First-principles data

When a surface N atom (bonded to 3 Si; 2.0 Å below the adsorbate-free surface's top heavy atom; N-Si 1.74 to 1.77 Å) beside reacted HfCl4 (split into Cl2Hf (on N and Si) and 2 × Cl (on Si)) on clean β-Si$_{3}$N$_{4}$(10-10) surface (surface concentration Γ = 0.76 nm⁻²) is calculated with HSE06 ΔSCF on r2SCAN+rVV10 geometries (remark: its lab check passed, but had no case like this; other products may be lower), the N 1s core-level binding energy (CLBE, from the surface's pre-adsorption vacuum level, aligned to one measured peak) is 402.74 eV and the N 1s binding energy shift relative to the substrate peak is -0.84 eV.
When an N atom (in C2CoNO3; bonded to O and Co) of reacted Co(CO)3(NO) (split into C2CoNO3 (on Co and Si) and CO (on Co)) on pristine CoSi$_{2}$(111) terminated by a complete Si–Co–Si triple layer (surface concentration Γ = 0.91 nm⁻²) is calculated with r2SCAN ΔSCF on r2SCAN+rVV10 geometries (remark: its lab check passed, but had no case like this; other products may be lower), the N 1s binding energy (referenced to the Fermi level, calibrated to one measured line) is 400.44 eV.
When an N atom (in F2N; bonded to 2 F, and to C of the surface) of reacted NF3 (split into CH3F2N (with CH3 from the slab, with no bond to the surface) and F (on Si)) on CH$_{3}$-capped (101) facet of SiO$_{2}$ in the α-cristobalite phase with 4.9 Si–CH$_{3}$ bonds per nm² (surface concentration Γ = 0.61 nm⁻²) is calculated with HSE06 ΔSCF on r2SCAN+rVV10 geometries (remark: its lab check passed, but had no case like this; other products may be lower; less sure, as electrons probably drifted into a level that the hole pulls down), the N 1s core-level binding energy (CLBE, from the surface's pre-adsorption vacuum level, aligned to one measured peak) is 409.49 eV.
When an N atom (in C6H16HfN2; bonded to 2 C and Hf) of the adsorbed product of the step O-H* + O-Hf(NEtMe)3* → (O)2Hf(NEtMe)2* + HNEtMe (earlier: Hf(NEtMe)4 binds at O-H and loses NEtMe as HNEtMe) on hydroxylated m-HfO$_{2}$(001) at a bridging OH coverage of 7.6 nm⁻² (surface concentration Γ = 0.95 nm⁻²) is calculated with PBEsol ΔSCF on r2SCAN+rVV10 geometries (remark: its lab check passed, but had no case like this; the product may have lower forms), the N 1s core-level binding energy (CLBE, from the surface's pre-adsorption vacuum level, aligned to one measured peak) is 402.81 eV.